Computed values

| Formula | Symmetry | System | Functional | Remark | Surface energy [J/m^2] |
|---|---|---|---|---|---|
| Th2Zn17-type Sm2Fe15Al2 | R-3m | (11-23) surface | r²SCAN | - | 1.90 |
| VZn<sub>2</sub> | I4/mmm, tetragonal | (109) face | r²SCAN | - | 1.66 |
| Al<sub>20</sub>Gd<sub>11</sub>InO<sub>48</sub> | F222, orthorhombic | (010) face | r²SCAN | may be polar | 2.06 |
| LuRh<sub>2</sub>Tl | Fm-3m, cubic | (110) face | r²SCAN | - | 1.33 |
| CS<sub>14</sub> | R-3m, rhombohedral | (02-21) face | r²SCAN+rVV10 | - | 0.16 |
| MoO<sub>6</sub>V<sub>3</sub> | R3, rhombohedral | (0001) face | r²SCAN+U | - | 1.51 |
| Na<sub>3</sub>NbO<sub>12</sub>Si<sub>3</sub>Zr | Cc, monoclinic | (100) face | r²SCAN+rVV10 | - | 1.14 |
| Ga<sub>16</sub>O<sub>32</sub>OsSn<sub>7</sub> | Cm, monoclinic | (011) face | r²SCAN | - | 0.88 |
| Ag<sub>7</sub>Ga<sub>8</sub>NaS<sub>8</sub>Se<sub>8</sub> | P1, triclinic | (2-10) face | r²SCAN | - | 0.40 |
| AlCNSi | P3m1, trigonal | (11-21) face | r²SCAN | may be polar | 1.50 |
| Ba4Sn11NbO16 | Pm | (100) surface | r²SCAN | - | 0.40 |
| Ba<sub>24</sub>GaO<sub>36</sub>Sr<sub>11</sub> | Pm, monoclinic | (021) face | r²SCAN | - | 0.59 |
| Ir<sub>2</sub>SiY | P6<sub>3</sub>/mmc, hexagonal | (11-24) face | r²SCAN+rVV10 | - | 2.18 |
| stannite Ag2CdGeSe4 | I-42m | (001) surface | r²SCAN+rVV10 | may be polar | 1.03 |
| SrZn4Te5 | P3m1 | (11-20) surface | r²SCAN+rVV10 | - | 0.26 |
| Ti3NbO | Pm-3m | (100) surface | r²SCAN | - | 1.90 |
| GeO<sub>8</sub>Th<sub>3</sub> | I-42m, tetragonal | (001) face | r²SCAN | - | 1.27 |
| trigonal platinum dibismuthide | P31m, trigonal | (0001) face | rev-vdW-DF2 | - | 0.34 |
| GeHg<sub>2</sub>Te<sub>4</sub> | I-42m, tetragonal | (100) face | r²SCAN+rVV10 | - | 0.32 |
| CoPt3Si8 | Pm-3m | (111) surface, no spin | LDA | - | 1.11 |
| CdHg<sub>2</sub>Se<sub>3</sub> | Cc, monoclinic | (33-1) face | r²SCAN+rVV10 | - | 0.36 |
| CaO<sub>6</sub>SnTi<sub>2</sub> | Pmc2<sub>1</sub>, orthorhombic | (100) face | r²SCAN | - | 0.52 |
| ordered Sr<sub>0.5</sub>Ca<sub>0.5</sub>N | C2/m, monoclinic | (401) face | r²SCAN | may be polar | 0.66 |
| Pd<sub>5</sub>Sn<sub>2</sub> | Ibam, orthorhombic | (120) face | r²SCAN | - | 1.19 |
| Na<sub>2</sub>Zn<sub>3</sub> | Immm, orthorhombic | (013) face | r²SCAN | - | 0.54 |
| B<sub>2</sub>CCe | R-3m, rhombohedral | (01-15) face | r²SCAN | - | 1.75 |
| tricalcium uranate (Ca<sub>3</sub>UO<sub>6</sub>) | R-3, rhombohedral | (12-32) face | r²SCAN | - | 1.14 |
| Tc<sub>2</sub>Zr | P6<sub>3</sub>/mmc, hexagonal | (11-23) face | GGA-PBEsol | - | 2.85 |
| Hf4In5Al | C2/m | (001) surface | r²SCAN+rVV10 | - | 1.03 |
| Sc4AsS2 | Cmcm | (001) surface | r²SCAN | - | 1.11 |
| Er<sub>3</sub>CuAl<sub>3</sub>Si<sub>2</sub> | P-62m, #189 | (11-21) facet | r²SCAN | - | 1.35 |
| O<sub>6</sub>Sn<sub>3</sub>W | C2/c, monoclinic | (001) face | r²SCAN+U | - | 0.14 |